Simulation summary

crystal & system & theory & average DOS within approximately ±0.2 eV of the Fermi level [states/eV per atom] \\
\hline
B$_2$CTe & freestanding sheet & rev-vdW-DF2 & 0.398 \\